First-principles data

According to PW91, MgAl2ZrO6 (P4/mmm, No. 123) (remark: doubtful) has a hole eff. mass (directional harmonic avg.) of 1.727 m_0.

At the PBEsol level, TiSiO4 (I-4, No. 82) (remark: doubtful) shows a hole eff. mass (directional harmonic avg.) of 1.634 m_0.

According to LDA, CdZn2Te3 (P3m1) (+2% uniaxial strain along [1-100]) has a hole eff. mass (directional harmonic avg.) of 0.177 m_0, an elastic strain energy of 1.914 meV/atom and a longitudinal stress in uniaxial tension (+) or compression (−) of 1.065 GPa.

According to r2SCAN, SnSi4C5 (R3m, No. 160) has a hole eff. mass (directional harmonic avg.) of 0.598 m_0.

According to PBEsol, Y2SiWO8 (I-4, No. 82) (+1.5% uniaxial strain along [001]) (remark: doubtful) has a hole eff. mass (directional harmonic avg.) of 1.971 m_0.

According to PBE, an isolated sheet of W3S4Se2 has a hole eff. mass (directional harmonic avg.) of 0.443 m_0.

At the LDA level, cubic CaZrO3 (Pm-3m) (at 4.5 GPa) (remark: doubtful) shows a hole eff. mass (directional harmonic avg.) of 1.196 m_0.

At the PBEsol level, CdZnGe4O10 (Amm2, No. 38) (remark: doubtful) shows a hole eff. mass (directional harmonic avg.) of 1.372 m_0.

According to LDA, Sr2ZrGeO6 (Fm-3m, No. 225) (remark: doubtful) has a hole eff. mass (directional harmonic avg.) of 1.171 m_0.

At the SCAN level, HfSi5C6 (P3m1, No. 156) (remark: doubtful) shows a hole eff. mass (directional harmonic avg.) of 0.512 m_0.

At the PBE level, K3Bi (Fm-3m) (at 2 GPa) (remark: doubtful) shows a hole eff. mass (directional harmonic avg.) of 0.262 m_0.

According to PBEsol, In3ClBr2 (P-6m2, No. 187) has a hole eff. mass (directional harmonic avg.) of 0.210 m_0, a Voigt–Reuss–Hill shear modulus of 3.61 GPa, an E_Hill of 10.17 GPa, an elastic stiffness c11 of 18.10 GPa and an elastic stiffness c12 of 16.42 GPa.

At the PBE+D3(BJ) level, Bi4O4Cl3Br (Amm2) (remark: doubtful) shows a hole eff. mass (directional harmonic avg.) of 1.567 m_0.

At the AM05 level, GaN (+1% biaxial strain in the (0001) plane) shows a hole eff. mass (directional harmonic avg.) of 0.383 m_0, an elastic strain energy of 3.010 meV/atom and an average of the two in-plane principal stresses (tension taken as positive) of 4.037 GPa. In experiments on unstrained GaN (hexagonal, P63mc), the hole mass is 0.6 m_e (298 K).

According to PBE, Ba2BiTaO6 (Pmm2, No. 25) (remark: doubtful) has a hole eff. mass (directional harmonic avg.) of 1.036 m_0.

At the SCAN level, HgCd5Te6 (Cm) shows a hole eff. mass (directional harmonic avg.) of 0.122 m_0.

At the LAK level, Ba2WTeO8 (I-4) (remark: doubtful) shows a hole eff. mass (directional harmonic avg.) of 3.803 m_0.

At the r2SCAN level, SnSiO4 (P21, No. 4) (remark: doubtful) shows a hole eff. mass (directional harmonic avg.) of 6.380 m_0.

At the r²SCAN+D4 level, senarmontite (Sb2O3) (-0.5% biaxial strain in the (001) plane) (remark: doubtful) shows a hole eff. mass (directional harmonic avg.) of 1.951 m_0.

At the PBE+D3(BJ) level, Sn4S7Se (Pm, No. 6) (+1.5% uniaxial strain along [100]) (remark: doubtful) shows a hole eff. mass (directional harmonic avg.) of 0.676 m_0.

According to LDA, YSc4In2N7 (Cm, No. 8) (remark: doubtful) has a hole eff. mass (directional harmonic avg.) of 0.464 m_0.

According to MS2, an isolated sheet of GaS has a hole eff. mass (directional harmonic avg.) of 3.630 m_0.

At the PBEsol level, Na2BiNbO6 (R3) (on the lattice of Na2TaNbO6) (remark: doubtful) shows a hole eff. mass (directional harmonic avg.) of 4.782 m_0.

According to r2SCAN, AlAsO4 (P3121, No. 152) (remark: doubtful) has a hole eff. mass (directional harmonic avg.) of 3.999 m_0.